Computed values

compound	symmetry	case	functional	remark	result	lab value
MgNi$_2$P$_2$(1 0 0)	I4/mmm	11.5 Å slab	DFT-PBEsol	-	DOS near E$_F$ (about ±0.2 eV) 0.431 states/eV per atom	-
Zr$_3$NbTe$_8$	R$\bar{3}$m	antimony-for-niobium substitution, site fraction 1/4	HSE06+D3(BJ)	-	DOS near E$_F$ (about ±0.4 eV) 0.321 states/eV per atom	-
Ti$_8$Al$_2$C$_3$N$_3$	P$\bar{3}$m1	oxygen-for-nitrogen substitution (site 2 of 2), 11.1% O-doped	mBEEF	-	DOS near E$_F$ (about ±0.4 eV) 0.327 states/eV per atom	-
MgZrGa$_6$	P4/mmm	-	hybrid DFT (HSE06)	-	DOS near E$_F$ (about ±0.4 eV) 0.311 states/eV per atom	-
NbCo$_2$B$_2$(0 1 0)	Cmc2$_1$	19.0 Å slab	vdW-DF3-opt1	doubtful: it includes the strain energy of another functional's geometry	surface energy per unit area 3.50 J/m^2	-
YNi$_2$CuGa$_4$(11$\bar{2}$0)	R$\bar{3}$m	6.1 Å slab	hybrid DFT (HSE06)	-	calculated E$_{gap}$ 0.00 eV	-
MgCd$_2$Hg$_2$Te$_5$(11$\bar{2}$0)	R3m	4.6 Å slab	DFT (r2SCAN)	-	ionization potential (IP) 5.53 eV	-
La$_2$FeZnC	P4/mmm	nickel-for-zinc substitution, site fraction 1/6	DFT-PBEsol	-	DOS near E$_F$ (about ±0.4 eV) 0.737 states/eV per atom; spin polarisation near the Fermi level -1.22 %; highest spin magnetic moment among all atomic sites 0.596 μ_B	-
FeRhCoGa	F-43m	-	DFT-PBEsol	-	C12 191.3 GPa; C44 119.3 GPa; highest spin magnetic moment among all atomic sites 2.994 μ_B; ν (Hill average) 0.354; longitudinal sound velocity v$_l$ (polycrystalline) 5.571 km s⁻¹; transverse sound velocity v$_t$ of the polycrystalline aggregate 2.646 km s⁻¹	-
Sc5MoN6	C2/m	-	DFT (r2SCAN)	-	smallest interatomic separation 2.179 Å	-
fluorite-type platinum dialuminide	-	bismuth-for-platinum substitution, site fraction 1/16	DFT (r2SCAN)	-	DOS near E$_F$ (about ±0.4 eV) 0.347 states/eV per atom	-
Nb$_4$RhPt$_3$	P4/mmm	titanium-for-niobium substitution (next to 4 Nb and 8 Pt), site fraction 1/16	DFT (r2SCAN)	-	DOS near E$_F$ (about ±0.4 eV) 0.666 states/eV per atom	-
ilmenite-type ZnTiO3	R-3	-	r2SCAN+D3(BJ)-ATM	-	heat of formation -2.68 eV per atom	formation enthalpy = -309.1 kcal/mol (298 K)
LaTl$_5$Te$_4$(0 1 0)	C2/m	6.9 Å slab	DFT (r2SCAN)	-	surface energy per unit area 0.32 J/m^2	-
Zr3NbN4	R-3m	(11-20) surface, 6.4 Å film	optB88-vdW	-	DOS near E$_F$ (about ±0.2 eV) 0.527 states/eV per atom	-
Ba$_2$Pt$_4$Ga$_3$Sn	P$\bar{4}$m2	neutral interstitial helium, 30-atom supercell, referenced to the pure elements	r2SCAN+SOC	doubtful: it includes the strain energy of another functional's geometry	E$_f$ 1.42 eV	-
NaTlS$_3$	Cm	chlorine-for-sulfur substitution (next to 2 S), site fraction 1/18	hybrid DFT (HSE06)	doubtful: it includes the strain energy of another functional's geometry	substitution energy -0.25 eV	-
Mo$_7$Cr	R$\bar{3}$m	neutral molybdenum vacancy (site 1 of 3), supercell size: 32 atoms	HSE03	-	DOS near E$_F$ (about ±0.4 eV) 0.520 states/eV per atom	-
FePt$_3$Ga(1 0 0)	C2/c	4.4 Å slab	HISS	-	DOS near E$_F$ (about ±0.2 eV) 0.260 states/eV per atom; spin polarisation near the Fermi level 7.48 %; highest spin magnetic moment among all atomic sites 3.626 μ_B	-
NpSe$_3$	P2$_1$/m	-	rVV10	-	magnetic moment 0.75 μB/atom	-
ZrTi2TaN4	P2/m	Pb substituting for Zr, 1 in 4	DFT-PBEsol	-	substitution energy 8.12 eV	-
VCrIrSi	F$\bar{4}$3m	indium-for-silicon substitution, 12.5% In-doped	DFT-PBEsol	-	DOS near E$_F$ (about ±0.4 eV) 0.610 states/eV per atom	-
Li$_2$CdSiS$_4$(1 0 0)	I$\bar{4}$	14.0 Å slab	HISS	doubtful: it includes the strain energy of another functional's geometry	surface energy per unit area 0.59 J/m^2	-
Y$_3$Zn$_4$Al$_7$	C2/m	mercury-for-zinc substitution (9-fold site), site fraction 1/12	hybrid DFT (HSE06)	-	substitution energy 0.15 eV	-